Computed values

an adlayer of chd on Ir(100), 1.86 nm² cell, chd: 1,3-cyclohexadiene / optB88-vdW//rev-vdW-DF2 (remark: not checked against measurements) / average adsorption energy per adsorbate at a coverage of 0.5 nm⁻² (negative if bound) -2.87 eV / average adsorption energy per adsorbate at a coverage of 1.1 nm⁻² (negative if bound) -2.85 eV / average adsorption energy per adsorbate at a coverage of 1.6 nm⁻² (negative if bound) -2.82 eV / average adsorption energy per adsorbate at a coverage of 2.1 nm⁻² (negative if bound) -2.81 eV / average adsorption energy per adsorbate at a coverage of 2.7 nm⁻² (negative if bound) -2.73 eV
adlayer of NO on Al-terminated D023-ZrAl3(110), 1.47 nm² cell / rev-vdW-DF2 (remark: not checked against measurements; the surface itself rearranges) / average adsorption energy per adsorbate at a coverage of 8.2 nm⁻² (negative if bound) -2.59 eV